| formula | space group | system | functional | mean distance from P to 3 W neighbours (for the defect's P) [Å] | mean distance from Cl to 3 W neighbours (for the defect's Cl) [Å] | net spin moment [μB] |
|---|---|---|---|---|---|---|
| 2H-tungsten diselenide | P63/mmc | chlorine-phosphorus pair (Cl(Se)–P(Se)), 2H polytype, lattice parameters from experiment, C3v defect in the 0 charge state | r²SCAN | 2.429 | 2.467 | 0 |